IrSn2 (Fm-3m), Zn(Sn) defect, sublattice concentration 1/16 / HSE06 / density of states within about 0.4 eV of the Fermi level 0.375 states/eV per atom
Ca2Ni4AlSi3 (C222), Ge substituting for Si (4-fold site), 1 in 9 / PBEsol / density of states within about 0.4 eV of the Fermi level 0.620 states/eV per atom
Hf4NbCN4 (R3m), Vac(N)^{×} defect (site 2 of 4), simulation box of 30 atoms / HSEsol / density of states within about 0.4 eV of the Fermi level 0.271 states/eV per atom
PtBiAs (P213) / MN15-L / density of states within about 0.4 eV of the Fermi level 0.246 states/eV per atom